At the r2SCAN meta-GGA level, Ba8Pd8O23 [P-1] shows a mass per unit volume of 6.42 g cm⁻³, a formation energy with respect to competing phases of 32 meV/atom and an energy of cohesion of 4.58 eV per atom.
According to r2SCAN meta-GGA, RbPtTe [P213] has a mass per unit volume of 7.24 g cm⁻³, a formation energy with respect to competing phases of 143 meV/atom, an energy of cohesion of 3.56 eV per atom and an electronic DOS g(EF) of 0.21 per eV per atom.
According to r2SCAN meta-GGA, CuSc7O12 [R-3] has a mass per unit volume of 4.06 g cm⁻³, a formation energy with respect to competing phases of 52 meV/atom and an energy of cohesion of 6.71 eV per atom.
At the r2SCAN meta-GGA level, Co16Al15B [C2/m] shows a mass per unit volume of 6.34 g cm⁻³, an energy of cohesion of 4.71 eV per atom and an electronic DOS g(EF) of 0.208 per eV per atom.
According to optB86b-vdW, CsLiAl4Sb2Te4 [C2] has a mass per unit volume of 4.29 g cm⁻³ and a formation energy with respect to competing phases of 41 meV/atom.
At the r2SCAN meta-GGA level, Ba26LaO27 [Fm-3m] shows a mass per unit volume of 6.04 g cm⁻³, a formation energy with respect to competing phases of -1 meV/atom, an energy of cohesion of 5.25 eV per atom and an electronic DOS g(EF) of 0.11 per eV per atom.
According to r2SCAN meta-GGA, Sn5As6 [C2/m] has a mass per unit volume of 5.95 g cm⁻³, a formation energy with respect to competing phases of 139 meV/atom, an energy of cohesion of 2.98 eV per atom and an electronic DOS g(EF) of 0.31 per eV per atom.
According to r2SCAN meta-GGA, NaYMgMoO6 [Pc] has a mass per unit volume of 4.82 g cm⁻³ and an energy of cohesion of 5.72 eV per atom.